monoclinic CdHgMgO4Sn (Cm) by HSE06 hybrid DFT -> DOS near E$_F$ (about ±0.2 eV) 0.059 states/eV per atom